Formula & Symmetry & Case & Method & Remark & Electron work function [eV] \\
\hline
Sc$_6$GeSe$_2$S$_3$(010) surface & #12 & d$_{slab}$ = 5.6 Å & r²SCAN & - & 2.89 \\
YHfP$_2$(11-20) surface & #166 & d$_{slab}$ = 7.6 Å & r2SCAN+SOC & - & 3.65 \\
Ca$_3$Ag$_3$As$_2$Sb(10-10) surface & #189 & d$_{slab}$ = 6.2 Å & GGA-PBEsol & doubtful & 2.86 \\
Pd$_7$Cu$_5$ & - & slab model of the (100) surface, ~7 Å thick ({10-10} of the parent hexagonal lattice), outermost Cu replaced by Zn & HSE & - & 4.86 \\
Nb$_3$WMo$_8$(001) surface & #71 & d$_{slab}$ = 4.7 Å & HSE & - & 3.75 \\
RuGeSi(001) surface & #129 & d$_{slab}$ = 21.5 Å & HSE & - & 4.82 \\
Mg$_2$SeI$_2$ & - & phosphorus dopant on a selenium site (P$_\text{Se}$) in a sheet, sublattice concentration 1/9 & r2SCAN+D3(BJ)-ATM & - & 6.33 \\
LaPdSi & P63/mmc & (11-20) surface, 6.3 Å film & r2SCAN+rVV10+SOC & - & 3.55 \\
CaCuSn(100) surface & #129 & d$_{slab}$ = 8.9 Å & SOGGA & - & 3.65 \\
ordered Si$_{1.5}$Ge$_{0.5}$C(010) surface & #8 & d$_{slab}$ = 7.8 Å & GGA-PBEsol & - & 4.58 \\
TaAgS$_2$(10-10) surface & #194 & d$_{slab}$ = 14.2 Å & HISS+SOC & - & 4.56 \\
Sc$_2$NbZn(110) surface & #123 & d$_{slab}$ = 4.3 Å & BLYP & - & 2.45 \\
Zr$_2$TiN$_2$(010) surface & #12 & d$_{slab}$ = 6.9 Å & HSE & - & 3.34 \\
SrAu3 & R-3m & (11-20) surface, 11.7 Å film & HSE & - & 3.94 \\
CaY$_2$O$_2$(101) surface & #139 & d$_{slab}$ = 11.3 Å & GGA-PBEsol & - & 2.60 \\
CaRhSn$_2$(001) surface & #63 & d$_{slab}$ = 14.9 Å & SCAN+rVV10 & - & 4.14 \\
MnPt$_2$Ni$_9$ & - & slab model of the (0001) surface, around 12 Å thick, {111} surface in the parent cubic setting & HSE & - & 4.42 \\
RuRh$_2$Pt(100) surface & #139 & d$_{slab}$ = 3.8 Å & r2SCAN+SOC & - & 5.30 \\
Ta$_4$NbC$_4$(001) surface & #87 & d$_{slab}$ = 8.9 Å & r²SCAN & - & 3.69 \\
YIr$_2$P$_2$ & - & slab model of the (100) surface, approximately 8 Å thick, indexed in the ordered unit cell, with Pt on the outermost Ir sites & N12 & - & 4.06 \\
Ag7Cu2 & P-1 & (100) surface, 9.3 Å film & r2SCAN+SOC & - & 4.11 \\
ordered Sn$_{0.5}$Ge$_{0.5}$S$_{0.75}$Se$_{1.25}$ & - & gallium dopant on a germanium site (Ga$_\text{Ge}$) (next to 2 S and 4 Se) in a sheet, sublattice concentration 1/4 & TASK & doubtful & 6.52 \\
hexagonal Na$_3$P(10-10) surface & #194 & d$_{slab}$ = 12.8 Å & DFT-LDA & - & 3.14 \\
YScAg$_4$(101) surface & #123 & d$_{slab}$ = 10.0 Å & DFT-LDA & - & 4.48 \\
Nb4Ru5Ni & C2/m & (110) surface, 8.0 Å film & DFT-LDA & - & 4.03 \\
V3C & Pnma & (010) surface, 16.4 Å film & GGA-PBEsol & - & 4.01 \\
CaZrIr2 & P4/mmm & (110) surface, 11.4 Å film & HSE & - & 3.71 \\
Mg$_6$PtAg$_2$(10-10) surface & #164 & d$_{slab}$ = 4.1 Å & r²SCAN & doubtful & 3.41 \\
NbMnCoGa(110) surface & #216 & d$_{slab}$ = 8.3 Å & GGA-PBEsol & - & 4.63 \\
La$_2$Rh$_2$In(100) surface & #127 & d$_{slab}$ = 11.4 Å & r2SCAN+SOC & - & 2.46 \\
MgHfAs$_2$(11-20) surface & #166 & d$_{slab}$ = 5.7 Å & DFT-LDA & - & 4.57 \\
Co3Cu4 & Imm2 & (010) surface, 8.9 Å film & r²SCAN & - & 4.47 \\